Task: estimate the rMS-RPBEl result for CdRhNiPb [F-43m].
Answer: ΔHf 0.1 eV atom⁻¹

Q: What does DFT (r2SCAN) give for Ga2AlAsSe2S [Cm]?
A: The ΔHf is -0.8 eV atom⁻¹.

Q: What does hybrid DFT (HSE06) give for Mg2BiSbO6 [R-3]?
A: The ΔHf is -1.8 eV atom⁻¹.

Task: estimate the DFT (r2SCAN) result for NaRhSe2 [R-3m].
Answer: ΔHf -0.8 eV atom⁻¹

Task: estimate the DFT-PBEsol result for InGaAs2O8 [P-1].
Answer: ΔHf -1.4 eV atom⁻¹

Q: What does BLYP give for SrNb2O6 [Pbam] (remark: doubtful: it includes the strain energy of another functional's geometry)?
A: The ΔHf is -2.9 eV atom⁻¹.

Task: estimate the optB86b-vdW result for ScZrZn2 [P4/mmm].
Answer: ΔHf -0.3 eV atom⁻¹

Task: estimate the PET-OMat-S (machine-learned potential) result for In2AgSn2 [P3m1] (remark: doubtful: it relaxed to a cell whose proportions differ from the given one's by over 8%).
Answer: ΔHf 0.0 eV atom⁻¹

Q: What does PET-MAD-S 1.6 (machine-learned potential) give for CuAu-ordered AgInSe2 [P-4m2]?
A: The ΔHf is -0.5 eV atom⁻¹.
Experimentally, AgInSe2 (I-42d) has a formation enthalpy of -241.8 kJ/mol.

Task: estimate the LAK result for YNi2Zn [P63/mmc] (remark: doubtful: it includes the strain energy of another functional's geometry).
Answer: ΔHf -0.3 eV atom⁻¹

Q: What does DFT-PBEsol give for V3Te4 [P63/m]?
A: The ΔHf is -0.3 eV atom⁻¹.

Task: estimate the RPA@PBEsol result for NiSi2 [P4/mmm] (remark: doubtful: it includes the strain energy of another functional's geometry).
Answer: ΔHf -0.1 eV atom⁻¹
When NiSi2 (Fm-3m) is measured, the formation enthalpy is -87.7 kJ/mol.

Task: estimate the r2SCAN+SOC result for TiV3Rh2Pt2 [Fmmm] (remark: doubtful: it includes the strain energy of another functional's geometry).
Answer: ΔHf -0.6 eV atom⁻¹

Task: estimate the MACE-MPA-0 (machine-learned potential) result for InGa5B2N8 [R3m].
Answer: ΔHf -0.3 eV atom⁻¹

Q: What does DFT (r2SCAN) give for PbHg2S3 [Cc] (remark: doubtful: the cell's symmetry or starting geometry may have kept it from a lower structure)?
A: The ΔHf is -0.3 eV atom⁻¹.

Q: What does hybrid DFT (HSE06) give for GaAl2B2As5 [R3m]?
A: The ΔHf is -0.2 eV atom⁻¹.